First-principles data

Compound, Symmetry, System, Method, Remark, Result
C3H3N7O3, "P-1, #2", (100) in-plane biaxial strain of +1.6%, r2SCAN+D3(BJ), -, "hole mass (harmonic mean over directions) 4.293 m_e; energy relative to the unstrained cell 0.430 meV/atom; mean in-plane stress, positive in tension 0.388 GPa"
La2NSF, "C2/m, #12", -, r²SCAN, doubtful, hole mass (harmonic mean over directions) 1.778 m_e
CsIO3, "R3m, #160", (0001) in-plane biaxial strain of -0.8%, PBEsol, doubtful: two programs disagree under PBEsol, hole mass (harmonic mean over directions) 0.708 m_e
Sc2Si4O11, "P-1, #2", at 1.5 GPa, MGGAC, doubtful, hole mass (harmonic mean over directions) 5.837 m_e